Task: estimate the DFT-PBEsol result for interstitial C at the (112)[1-10] symmetric tilt grain boundary in θ-CuAl2 (one solute atom per 0.83 nm²) (remark: not checked against measurements; may depend strongly on the coverage; the fracture surfaces are metastable).
Answer: Rice-Wang strengthening energy per solute atom (positive = strengthening, negative = embrittling), solute in its most stable site on either fracture surface -0.10 eV

Q: What does RPBE give for Ti at the coincidence boundary between Cu (111) and Mo (110) (one solute atom per 1.11 nm², with Mo strained 0.3% and -1.7% to fit a 10:8 surface-cell match at 5.3° rotation) (remark: the same calculation in r2SCAN missed its lab check; an idealized interface, with no sites tried inside the Mo; the conductor would break within itself first)?
A: The Rice-Wang ΔW_sep per solute, solute retained on the cleaved Cu surface (< 0 embrittling) is 0.49 eV.

Q: What does DFT (r2SCAN) give for Si-site Cu at the commensurate tetragonal WSi2(110)/TiN(111) heterointerface, Ti-terminated on the TiN side (area per solute 0.71 nm², supercell with 4:9 surface cells, rotation angle 0.2°, in-plane strains in TiN of 1.2% and 0.4%) (remark: this method missed its lab check; an idealized interface, with no sites tried inside the TiN; the conductor would break within itself first)?
A: The change in ideal work of separation per segregant atom, Rice-Wang thermodynamic model, segregant on the TiN fracture surface (negative if embrittling) is 0.63 eV and the segregation-induced change in W_sep per unit area (solute staying on the TiN fracture surface) is 0.14 J/m^2.

Task: estimate the DFT-PBEsol result for H at the Σ5 (001) twist GB in fcc Cu (solute coverage of one atom per 0.64 nm²) (remark: only its sign in r2SCAN was checked against measurements).
Answer: free-surface minus interface segregation energy per solute atom (Rice-Wang, negative = embrittling), with the solute at its as-cleaved surface site -0.32 eV

Task: estimate the DFT-PBEsol result for Mn substituting for Co at the coincidence interface of Si-terminated CoSi2(111) with Ru(0001) (one solute atom per 0.86 nm², with Ru strained 2% and 2% to fit a 7:13 surface-cell match at 5.2° rotation) (remark: the same calculation in r2SCAN missed its lab check; an idealized interface, with no sites tried inside the Ru; the conductor would break within itself first).
Answer: change in ideal work of separation per segregant atom, Rice-Wang thermodynamic model, segregant on the CoSi2 fracture surface (negative if embrittling) 0.73 eV

Q: What does DFT (r2SCAN) give for Ar impurity at the (10-12) symmetric tilt boundary with [1-210] tilt axis in hexagonal close-packed Ru (solute coverage of one atom per 0.69 nm²) (remark: only its sign was checked against measurements)?
A: The free-surface minus interface segregation energy per solute atom (Rice-Wang, negative = embrittling), with the solute at its as-cleaved surface site is -5.34 eV and the change in work of separation per unit area (solute left in its as-cleaved position) is -1.25 J/m^2.

Task: estimate the DFT (r2SCAN) result for Re at the Σ5 (310)[001] symmetric tilt grain boundary in bcc W (one solute atom per 0.79 nm²) (remark: only its sign was checked against measurements).
Answer: Rice-Wang strengthening energy per solute atom (positive = strengthening, negative = embrittling), solute in its most stable site on either fracture surface 0.10 eV and solute-induced change in work of separation, with the solute at its most stable site on either fracture surface 0.02 J/m^2

Task: estimate the RPBE result for Zr at the coincidence interface of Ir(111) with Ta-terminated WC-type TaN(0001) (one solute atom per 1.02 nm², matched at 16:13 surface cells, rotated by 13.9°, TaN strained by 2.7% and 2.7%) (remark: the same calculation in r2SCAN missed its lab check; an idealized interface, with no sites tried inside the TaN; the conductor would break within itself first).
Answer: Rice-Wang ΔW_sep per solute, solute retained on the cleaved Ir surface (< 0 embrittling) -0.49 eV